DFT results

With DFT (PBEsol), we obtain for Ru2RhNi (space group P2/m) (at a pressure of 5 GPa) a mean density of states in a window of roughly ±0.2 eV centred on EF of 1.282 states/eV per atom and a Fermi velocity averaged over the Fermi surface of 3.656 10⁵ m/s. Calculations on RbTi2PCl6 (space group P4/mmm) with DFT (PBEsol) (remark: doubtful) yield a mean density of states in a window of roughly ±0.2 eV centred on EF of 0.610 states/eV per atom and a max. atomic spin moment ms of 1.108 Bohr magnetons. With DFT (r2SCAN), we obtain for ordered Ge0.5Si1.5C3 (space group R3m) (at a pressure of 8 GPa) a mean density of states in a window of roughly ±0.2 eV centred on EF of 0.202 states/eV per atom. With DFT (LDA), we obtain for Rb2AgMnF6 (space group Fm-3m) a mean density of states in a window of roughly ±0.2 eV centred on EF of 0.200 states/eV per atom, a spin polarization around the Fermi energy of 100 % and a max. atomic spin moment ms of 3.947 Bohr magnetons. Calculations on β-Ti3Au (space group Pm-3n) (under biaxial strain of -0.8% in the (001) plane) with DFT (PBEsol) yield a mean density of states in a window of roughly ±0.2 eV centred on EF of 0.943 states/eV per atom, a strain energy of 2.377 meV per atom and an average of the two in-plane principal stresses (tension taken as positive) of -2.609 GPa. With DFT (r2SCAN), we obtain for YNi2B2C (space group I4/mmm) a mean density of states in a window of roughly ±0.2 eV centred on EF of 0.462 states/eV per atom. With DFT (PBEsol), we obtain for K2TaBiO6 (space group P4/mmm) (at a pressure of 4 GPa) (remark: doubtful) a mean density of states in a window of roughly ±0.2 eV centred on EF of 0.109 states/eV per atom. Calculations on HfTi2N3 (space group P-3m1) with vdW-DF-cx yield a mean density of states in a window of roughly ±0.2 eV centred on EF of 0.341 states/eV per atom. Calculations on a nanosheet of NbTe2 (cell parameters taken from MoTe2) with DFT (r2SCAN) yield a mean density of states in a window of roughly ±0.2 eV centred on EF of 1.159 states/eV per atom. Calculations on rock-salt ScAs (space group Fm-3m) with DFT (PBEsol) yield a mean density of states in a window of roughly ±0.2 eV centred on EF of 0.138 states/eV per atom, an orientationally averaged unscreened plasma frequency of 3.150 eV and an orientationally averaged ρλ figure of merit of 36.97 10⁻¹⁶ Ω m². With AM05, we obtain for Pb2ZrNbO6 (space group Fm-3m) (+1.5% shear strain between [110] and [001]) a mean density of states in a window of roughly ±0.2 eV centred on EF of 0.361 states/eV per atom. With DFT (r2SCAN), we obtain for Ta2ReMoP4 (space group Pmm2) a mean density of states in a window of roughly ±0.2 eV centred on EF of 0.484 states/eV per atom. With DFT (PBEsol), we obtain for PtRhAl4 (space group P4/mmm) (+4.5% strain along the [100] axis, no transverse cell relaxation) a mean density of states in a window of roughly ±0.2 eV centred on EF of 0.425 states/eV per atom and a stress along the uniaxial loading direction (positive for tension) of 9.774 GPa. Calculations on HfN (space group P63/mmc) with SCAN yield a mean density of states in a window of roughly ±0.2 eV centred on EF of 0.246 states/eV per atom. Calculations on Cu2CdSnO4 (space group P-3m1) (at a pressure of 4 GPa) with PBEsol+D3(BJ) yield a mean density of states in a window of roughly ±0.2 eV centred on EF of 0.521 states/eV per atom and a max. atomic spin moment ms of 0.001 Bohr magnetons. Calculations on TiWC (space group P3m1) (at a pressure of 5 GPa) with DFT (PBE) yield a mean density of states in a window of roughly ±0.2 eV centred on EF of 0.321 states/eV per atom and a Fermi velocity averaged over the Fermi surface of 2.201 10⁵ m/s. Calculations on In3Al2AsSb4 (space group R3m) with DFT (PBE) (remark: doubtful) yield a mean density of states in a window of roughly ±0.2 eV centred on EF of 0.035 states/eV per atom. Calculations on Ag (space group Fm-3m) (at 3 GPa) with SCC-DFTB (tight binding) yield a mean density of states in a window of roughly ±0.2 eV centred on EF of 0.329 states/eV per atom and a Fermi velocity averaged over the Fermi surface of 11.83 10⁵ m/s. With DFT (PBEsol), we obtain for a sheet of MoTeSe (remark: doubtful) a mean density of states in a window of roughly ±0.2 eV centred on EF of 0.341 states/eV per atom. Calculations on a nanosheet of TaNbS2Se2 (uniaxial Δa/a0 = -1%, with a the shortest lattice vector) with DFT (PBE) yield a mean density of states in a window of roughly ±0.2 eV centred on EF of 0.521 states/eV per atom. Calculations on ZrTiNi2Si4 (space group Pm) (+1.5% biaxial strain in the (010) plane) with rSCAN yield a mean density of states in a window of roughly ±0.2 eV centred on EF of 0.304 states/eV per atom. With SCAN, we obtain for B2 ZrRu (space group Pm-3m) a mean density of states in a window of roughly ±0.2 eV centred on EF of 0.243 states/eV per atom, a Fermi velocity averaged over the Fermi surface of 7.555 10⁵ m/s, a Voigt–Reuss–Hill shear modulus of 94.36 GPa, a Hill Young's modulus EH of 244.0 GPa, a C11 of 370.4 GPa and a C12 of 109.2 GPa. With DFT (PBE), we obtain for W3Ni2Al4 (space group C222) (at a pressure of 5 GPa) a mean density of states in a window of roughly ±0.2 eV centred on EF of 0.718 states/eV per atom. Calculations on LiCd2 (space group P6/mmm) with DFT (LDA) yield a mean density of states in a window of roughly ±0.2 eV centred on EF of 0.291 states/eV per atom and a Fermi velocity averaged over the Fermi surface of 10.34 10⁵ m/s. Calculations on BiSbSe3 (space group Immm) with LAK yield a mean density of states in a window of roughly ±0.2 eV centred on EF of 0.464 states/eV per atom. With DFT (PBE), we obtain for ZrCo3B2 (space group P6/mmm) (+1% [11-20] uniaxial strain) a mean density of states in a window of roughly ±0.2 eV centred on EF of 0.562 states/eV per atom, a strain energy of 0.817 meV per atom and a stress along the uniaxial loading direction (positive for tension) of 2.814 GPa. Calculations on Ti4CdAlC2 (space group P-6m2) (-1.6% biaxial strain in the (10-10) plane) with DFT (PBEsol) yield a mean density of states in a window of roughly ±0.2 eV centred on EF of 0.528 states/eV per atom, a strain energy of 6.995 meV per atom and an average of the two in-plane principal stresses (tension taken as positive) of -5.090 GPa. Calculations on TiC (space group Fm-3m) (on the lattice of HfC) with DFT (PBE) yield a mean density of states in a window of roughly ±0.2 eV centred on EF of 0.177 states/eV per atom and a Fermi velocity averaged over the Fermi surface of 5.312 10⁵ m/s. Calculations on Ti2PN (space group P4/mmm) with DFT (LDA) yield a mean density of states in a window of roughly ±0.2 eV centred on EF of 0.578 states/eV per atom and a Fermi velocity averaged over the Fermi surface of 5.121 10⁵ m/s. With optB88-vdW, we obtain for Ga4N3As (space group P3m1) (-3% [1-100] uniaxial strain) a mean density of states in a window of roughly ±0.2 eV centred on EF of 0.148 states/eV per atom. Calculations on Mn2FeNi (space group P4/mmm) (under biaxial strain of +1.5% in the (100) plane) with DFT (PBEsol) (remark: doubtful) yield a mean density of states in a window of roughly ±0.2 eV centred on EF of 1.405 states/eV per atom, a Fermi velocity averaged over the Fermi surface of 2.590 10⁵ m/s, a strain energy of 5.984 meV per atom and an average of the two in-plane principal stresses (tension taken as positive) of 6.031 GPa. With DFT (r2SCAN), we obtain for YZnIn (space group Imma) a mean density of states in a window of roughly ±0.2 eV centred on EF of 0.708 states/eV per atom.